Calculations on a surface Ga atom (bonded to 5 O, and to O of the adsorbate; 1.8 Å below the adsorbate-free surface's top heavy atom) beside the adsorbed product of the step O-GaEt2* + N2O → O-GaEt(OEt)* + N2 (earlier: GaEt3 binds at O-H and loses Et as C2H6) on OH-terminated β-Ga2O3(010) with 5.8 terminal and 5.8 bridging hydroxyls per nm² (coverage 0.73 per nm²) with r2SCAN+rVV10 (remark: the product may have lower forms) yield a shortest bond length Ga-O of 1.89 Å, a longest bond length Ga-O of 2.08 Å and a bond length Ga-O (to the adsorbate) of 2.14 Å.